## (-111) facet of monoclinic HfO2 hydroxylated to 2.3 terminal and 2.3 bridging OH sites per nm², band of the Si-N stretch of N bonded to two C, Hf and Si (mixed with the symmetric Si-C stretch of CH3 bonded to Si; one mode per cell) at the reacting site after the step O-H* + SiMe2(NMe2)2 → O-SiMe2(NMe2)* + HNMe2, 1.3 nm² cell
PBEsol results
remark: such values missed their lab check in r2SCAN+rVV10; the product may have lower forms
harm. freq.: 588 cm⁻¹

## hydroxylated α-Al2O3(0001), with 15.3 bridging OH per nm², C atom (in C8H17Cu2N2; bonded to 3 H and C; C-C 1.51 Å) of the adsorbed product of the step O-H* + [Cu(iPr-amd)]2 → O-Cu2(iPr-amd)* + HiPr-amd (iPr-amd = N,N'-diisopropylacetamidinato), coverage 0.73 per nm²
r2SCAN on r2SCAN+rVV10 geometries results
remark: the product may have lower forms
net Bader charge of the carbon atom in the ground state: -0.01 e
final-state Bader charge of C, including the core-hole charge: -1.11 e
ΔN_Bader of the adsorbate (core-hole state minus ground state, overestimates charge transfer): 0.13

## hexagonal lanthanum oxide, defect pair of an Al dopant on a La site and a Ge dopant on a La site (Al_La–Ge_La), in its lowest form at each charge
DD-r2SCAN results
remark: depends on the cell's size; not checked against measurements
minimum principal component of the elastic dipole tensor, charge state -3, Fermi level at the valence band maximum (positive for expansion): 1.3 eV
second-largest principal value of the elastic dipole tensor Pij at q = -3 with the Fermi level at the valence band edge (positive sign for expansion): 10.9 eV
largest principal value of the elastic dipole tensor in charge state -3 with the Fermi level at the VBM (positive for lattice expansion): 11.6 eV

## Ir(111) surface with a 1/4 ML (2×2) oxygen overlayer in fcc hollow sites, Ti atom (bonded to 4 Br, and to O and Ir of the surface) of intact adsorbed TiBr4, coverage 0.98 per nm²
RPBE ΔSCF on r2SCAN+rVV10 geometries results
remark: not checked against measurements; at best metastable, as a reacted form is lower; a bond of the surface opens; less sure for a transition metal in a compound
XPS chemical shift of Ti 2p3/2 vs. Ti bonded to 4 Br in TiBr4(g) (adsorbate-free surface work function added): -3.00 eV

## an O vacancy near the interface of SiO2 on relaxed Si0.25Ge0.75(001), 1.4 Å into the amorphous SiO2 from interface 1, total charge 0, reaction: Si-Si + H2 → Si-H + H-Si
HSE06 + transition-state theory with a kT/h prefactor results
remark: one path at one site in one model; the reactants have a lower arrangement; not checked against measurements
log₁₀ of the forward reaction rate (s⁻¹) including zero-point energy at 125 °C: -20.3
log₁₀ of the forward reaction rate (s⁻¹) including zero-point energy at 400 °C: -6.5

## tungsten on the Al sublattice at the Σ3 (111)[1-10] symmetric tilt grain boundary in RuAl with the CsCl structure, 3.24 solute atoms per nm²
r2SCAN results
remark: the solute's site lies off the boundary plane
minimum W-Ru distance: 2.54 angstrom
minimum W-Al distance: 3.01 angstrom
Bader charge of the W solute: 0.85 e
Δδn (normal expansion, relative to clean GB): 0.10 angstrom

## alpha-gallium nitride, defect pair of a Be dopant on a Ga site and a Ga vacancy (Be_Ga–V_Ga), charge -2, spin 1, about C1 symmetry, nucleus: Ga with 4 N at 1.93 to 1.97 Å, 1.93 Å from the atom with the most spin
PBEsol on HSE06 geometries results
remark: the isotropic part lacks core polarization
Fermi contact term for ⁶⁹Ga: -51.9 MHz
b(⁶⁹Ga) (axial hf term, A∥ = a + 2b): 2.07 MHz

## Ru(0001), with a full layer of H in fcc hollows, C atom (in a molecule with no bond to the surface; bonded to 3 H and N; one of 2 alike) of intact adsorbed SiMe3(NMe2), coverage 0.99 per nm²
r2SCAN+rVV10 results
minimum bond distance r_min(C–H): 1.09 angstrom
largest bond length d(C–H): 1.10 angstrom
internuclear distance of the carbon-nitrogen bond: 1.45 angstrom
height above the topmost non-hydrogen atom of the adsorbate-free surface: 3.7 angstrom

## polar orthorhombic (Pca21) Hf0.5Zr0.5O2 with Er on 6.25% of the cation sites and compensating vacancies on 1.56% of the O sites, (001) film at +2% biaxial strain, one quasi-random Hf15Zr15Er2O63 cell, uniform polarization reversal through the tetragonal structure
PBEsol results
remark: not checked against measurements; the tetragonal structure is no minimum here, so the path may pass by others
relative energy of the reversed state (initial state = 0, dopants not redistributed): 12.1 meV per formula unit
spontaneous polarisation along c, taken as half the switched charge: 42.9 μC cm⁻²

## zinc-blende indium phosphide (F-43m), defect pair of a Se dopant on a P site and an In vacancy (Se_P–V_In), charge -1, spin 1/2, about Cs symmetry, nucleus: P with 3 In at 2.51 to 2.53 Å, 4.02 Å from the atom with the most spin, mean of 2 alike
DD-PBE0 on HSE06 geometries results
spin-up minus spin-down electron count in the atom's Voronoi cell: 0.029 electrons

## Ti–O bond cleavage in Ti(OH)3-OTi(OH)3 (a cluster model of TiO2) by HCl in aqueous solution, 3 further explicit waters, etchant at 1 mol/L, its parts already together, a path on which the metal first binds the new group
PBE0-D3(BJ)/SMD//B3LYP-D4 results
remark: this method missed its lab check; the metal has fewer neighbors than in many solids, so may react far more easily than its film; the metal may hold too few waters; ωB97M-V's barriers on metals are below measured ones; forms with a further bridge, which can be much lower, were left out
effective activation Gibbs energy at 25 °C (maximum rise above the lowest preceding minimum, reactants included): 59.3 kJ/mol
log10 of the reaction rate per bond in 1/s from the Eyring equation at 25 °C with the preassociated etchant complex at 1 M: 2.4

## Si–O bond scission in SiF3-OSiH3, a molecular model of SiO2, via acidic hydrolysis with H3O⁺ in water, 4 further explicit waters, etchant at 1 mol/L, associative path
r2SCAN-D4/SMD//B3LYP-D4 results
remark: this method missed its lab check; the change with temperature is unreliable; probably too high, as the hydronium must stay beside the bond
common logarithm of the transition-state theory (TST) rate per bond per second in 1 molar etchant at 80 °C: 4.6
common logarithm of the transition-state theory (TST) rate per bond per second in 1 molar etchant at 160 °C: 4.4

## non-crystalline Ga-Zn oxide of metal composition Ga:Zn = 1:2, O atom (neighbours Ga at 1.84 Å (which has 5 O), Ga at 1.93 Å (6 O), Zn at 2.05 Å (4 O), Zn at 2.11 Å (4 O)), defect-free, quenched sample 5, 1 eV broadening, energy scale calibrated to ZnO's measured peak
r2SCAN with a full core hole results
remark: not checked against measurements; a learned potential made the glass
cross section at the 1st of 4 maxima in the O K-edge NEXAFS spectrum: 1.31 Mb
O K-edge XAS peak cross-section (peak 2 of 4): 0.66 Mb
O K-edge NEXAFS cross section at the 3rd of 4 maxima: 0.64 Mb
O K-edge absorption cross section at the 4th of 4 peaks: 0.54 Mb

## non-crystalline In-Zn oxide of metal composition In:Zn = 1:2, In atom (bonded to 5 O; 2.78 Å from the defect) at interstitial H (charge -1; as a hydroxyl; nearest metals Zn at 2.2 Å, Zn at 2.5 Å, Zn at 2.6 Å, In at 2.8 Å and In at 2.9 Å)
r2SCAN results
remark: not checked against measurements; a learned potential made the glass; it may ionize in a larger cell; metals trap two of the electrons, and in HSE06 such forms are almost never as stable as charge +1; without the cell's charged background, about 0.2 eV higher per unit of positive charge; with the core hole its sign may differ
In 1s BE shift (initial state only) vs. mean In BE of the defect-free film: 0.33 eV
defect-induced initial-state shift in the In 1s binding energy of the same atom: -0.16 eV

## surface reaction H2(ads) → 2 H(ads) on Mo(110) with 2.3 preadsorbed EtCp ligands per nm², 1.75 nm² cell
harmonic transition-state theory on r2SCAN+rVV10//rev-vdW-DF2 results
remark: the same calculation in rev-vdW-DF2 missed its lab check on clean surfaces' barriers; the saddle has no imaginary mode on a rigid slab; the saddle is mainly another motion than the bond's breaking
log10 of the reverse rate constant in s⁻¹ at 300 °C, per site at unit coverages: 0.1
log10 of the probability of reaction per impinging gas molecule at 300 °C, provided the layer does not block it: -0.2

## CH3CH(CH3)NC(CH3)N* → CH3CH(CH3)NCCH3* + N* on Al/Cu-terminated θ-CuAl2(101)
harmonic transition-state theory on optB88-vdW//rev-vdW-DF2 results
remark: the same calculation in rev-vdW-DF2 missed its lab check on barriers; the surface itself rearranges; a lower minimum than the products' lies just after the saddle
log10 of the reverse rate constant in s⁻¹ at 300 °C, per site at unit coverages: 1.8

## gallium-doped ZrO2, monoclinic P21/c polymorph, 6.25% cation-site substitution, 1.56% of O sites vacant as compensation, clamped to the polar phase's (111) plane at +1% biaxial strain, in its own lowest orientation, one quasi-random Zr30Ga2O63 cell
PBEsol results
remark: not checked against measurements
relative energy with respect to the ferroelectric Pca2_1 film: 27.9 meV per formula unit

## a-In–Ga–Zn–O with cation ratio In:Ga:Zn = 3:2:1, O atom (bonded to 3 In and 1 Ga; 2.69 Å from the defect) at an O vacancy (charge 0; the missing O was bonded to 1 In, 2 Ga and 1 Zn; nearest metals In at 1.6 Å, Ga at 1.6 Å, Ga at 2.7 Å, Zn at 3.1 Å and Ga at 3.2 Å)
HSE06 on r2SCAN geometries results
remark: such values missed their lab check; a learned potential made the glass; the structure isn't a minimum in HSE06
¹⁷O QCC (C_Q): 1.59 MHz

## InSb:Sn (F-43m, N_Sn = 4.5×10²⁰ cm⁻³, 3.12% of Sb sites), periodic array of neutral dopants, at the undoped r2SCAN+rVV10 lattice, no spin-orbit coupling
r2SCAN results
remark: the same calculation in HSE06 missed its lab check
calculated ΔEg (undoped host, same hole density, jellium background): 0.004 eV
optical bandgap increase of the undoped host with as many holes in a homogeneous neutralizing background: 0.407 eV
m*h,opt of the undoped host at matched carrier density with jellium compensation: 0.377 m_e
bare plasma energy of the undoped host with the same number of holes in jellium: 1.28 eV

## Si28B6P4O75 model of BPSG with three B and two P for every 14 Si, reaction P-O + H2S → P-SH + H-O of one molecule with one P-O bond, at one 1.57 Å bond picked for a low transition state and for a low product, with the attacked P bonded to 4 O, and the leaving O to 1 P and 1 Si at an angle of 151° to the bond, with the molecule beside it, before it reacts
r2SCAN+rVV10 results
remark: the glass is a bond-switching model
internuclear distance r between the attacked phosphorus and the leaving oxygen: 1.56 angstrom
distance of the molecule's sulfur atom from the attacked phosphorus atom: 3.87 angstrom
distance between the attacking molecule's sulfur and the transferring hydrogen: 1.34 angstrom
distance d(O–H) between the leaving and transferred atoms: 4.95 angstrom

## an As dangling bond (backed by two Ga and one As) near the interface of Al2O3 on As-terminated GaAs(001), 1.2 Å into the GaAs from interface 1, the upper As-terminated (001) face of GaAs against Al2O3, total charge 0, reaction: among the atoms of As• + HCl, a step that breaks Cl-H and forms As-H
r2SCAN results
remark: one path at one site in one model; not checked against measurements
energy change of the reaction (products minus reactants): -1.77 eV

## interstitial H at the coincidence interface of C54 TiSi2(001) with N-terminated wurtzite AlN(000-1), one solute atom per 0.79 nm², matched at 4:9 surface cells, rotated by 0.1°, AlN strained by 2.5% and 1.9%, with a the shortest axis and c the longest
r2SCAN results
remark: this method missed its lab check; an idealized interface, with no sites tried inside the AlN; on the faces it's nearly two separate defects; the conductor would break within itself first; the fracture surfaces are metastable
Rice-Wang change in cleavage work per impurity atom (negative when embrittling), impurity left on the TiSi2 side of the cleaved interface: -0.86 eV
solute effect on work of separation, ΔW_sep per unit area, solute on the TiSi2 cleavage surface: -0.18 J m⁻²

## ZnCl2(100) (δ polymorph), reaction Zn* + 2 Cl* + 2 Htfac(g) → Zn vacancy + Zn(tfac)2(g) + 2 HCl(g) (tfac = trifluoroacetylacetonate) at a top Zn atom (originally bonded to 4 Cl), 1.82 nm² cell
r2SCAN+rVV10 results
remark: this method missed its lab check on which materials etch
overall reaction energy per atom removed: 2.73 eV

## In(OH)2(H2O)-AsH2 + H2O2 reaction in water (In–As bond oxidation, cluster model of InAs), 4 further explicit waters, etchant at 1 mol/L, an alternative to the lowest path found, multistep oxidation
ωB97M-V/C-PCM//B3LYP-D4 results
remark: this method missed its lab check; probably too high, as this functional overestimates saddles with a long O-O bond; the metal has fewer neighbors than in many solids, so may react far more easily than its film; the metal may hold too few waters; ωB97M-V's barriers on metals are below measured ones
effective activation Gibbs energy at 25 °C (maximum rise above the lowest preceding minimum, reactants included): 131.9 kJ/mol

## H interstitial near the GeO2–Ge(111) interface, 2.9 Å into the Ge from interface 1, bonded to 1 Ge at charge +1, bonded to 1 Ge at charge -1
HSE06 results
remark: one site in one model; its depth differs with its charge; this method missed its lab check; includes rebonding
vertical CTL (0 → +1) referenced to the Ge VBM: -0.32 eV
reorganization energy in the final charge state, q = 0 → +1: 0.65 eV
ΔQ (+1/0): 23.7 amu^½ Å

## pre-reactive complex for the oxidative addition reaction Pt(CH3)2(CO) + HI → PtH(CH3)2I(CO) in the gas phase, singlet
PW6B95-D3(BJ)//ωB97X-D3(BJ) results
remark: not checked against measurements
enthalpy minus the summed enthalpies of the isolated reactants, all at 298 K: -53.6 kJ/mol

## hexagonal pentatitanium trisilicide (P63/mcm), vacancy-mediated Zr diffusion, on Ti's site, paired with a vacancy of Ti
RPBE on r2SCAN geometries results
remark: not checked against measurements; a structure wasn't relaxed in its final electronic state; activation energies built on it missed their lab check
migration energy along [001]: 2.75 eV
upper-bound activation energy for migration in three dimensions: 3.48 eV
maximum saddle-point energy of the dopant-moving jumps, with the lowest dopant–vacancy pair as zero: 2.58 eV

## reaction Ni(iPr-dad)2* → Ni(iPr-dad)* + iPr-dad* on Al/Ni-terminated NiAl(110) precovered with 12.2 Al per nm², 1.64 nm² cell, iPr-dad: 1,4-diisopropyl-1,4-diazabutadiene
harmonic transition-state theory on RPBE//rev-vdW-DF2 results
remark: the barrier may be too high, as the path starts above the reactants' lowest state; no saddle was found on the path; may be too fast, as any rise to the separated fragments isn't counted
log10 γ at 300 °C, γ = reaction probability per gas-surface collision: -24.6

## the reaction Si3H8* → SiH3SiHSiH3* + H* on Si-terminated MnP-type RhSi(011) (axes b < a < c) precovered with 10.1 F per nm², 1.58 nm² cell
harmonic transition-state theory on r2SCAN+rVV10//rev-vdW-DF2 results
remark: the same calculation in rev-vdW-DF2 missed its lab check on clean surfaces' barriers; the surface itself rearranges; the layer rearranges into a lower form than its reference; the layer has a lower arrangement that the search missed; counts from the reactant's rearranged layer; the top may be too high, as its layer is in a higher form than the reactant's; may include a further rebuilding of the surface; DFT didn't follow the whole path
log10 of the forward rate constant in s⁻¹ at 200 °C: 11.3
log10 of the forward rate constant in s⁻¹ at 300 °C: 11.6
log10 of the forward rate constant in s⁻¹ at 400 °C: 11.8

## single Co atom adsorbed on Cu(110)
transition-state theory on RPBE with r2SCAN+rVV10's prefactor results
remark: the same calculation in r2SCAN+rVV10 missed its lab check on barriers; the adatom is metastable, as it's lower once it enters or rearranges the surface; the prefactor is assumed, and may be tenfold off
per-path rate constant for adatom exchange with a surface atom at 25 °C: 3.7e+07 s⁻¹
per-path rate constant for adatom exchange with a surface atom at 100 °C: 3.8e+08 s⁻¹
per-path rate constant for adatom exchange with a surface atom at 250 °C: 5.5e+09 s⁻¹
per-path rate constant for adatom exchange with a surface atom at 400 °C: 2.4e+10 s⁻¹

## Si2N2O (amorphous, surface groups per nm²: 1.7 NH2, 3.4 OH, 3.4 NH), etch step (*NH)(*O)SiF2 + H2O(g) → (*NH)SiF2(OH) + *OH (H2O breaking the Si-O back bond; once the site has reacted with 1 HF), at the Si that starts bonded to F at 1.58, F at 1.60, O at 1.62 and N at 1.68 Å, whose 1.62 Å bond breaks, 1.18 nm² cell
RPBE//r2SCAN+rVV10 results
remark: not checked against measurements; one patch of a glass that a learned potential made; one site of one small amorphous model; the surface is metastable, as it has a lower form
reactant adsorption energy (negative if bound): -0.25 eV

## first transition state in the aqueous cleavage of the Si-H bond of SiH(SiH3)2-H (a cluster model of silicon) by HF, 6 further explicit waters, etchant at 1 mol/L, associative path; at this point: Si-F forms and 2 H transfers
ωB97M-V/SMD//B3LYP-D4 results
Wiberg bond order between the central Si and the leaving H: 0.81
net atomic charge of the silicon centre from intrinsic atomic orbitals: 0.31 e
IAO charge on the leaving H: -0.24 e
Wiberg bond order of the Si–F bond being formed: 0.15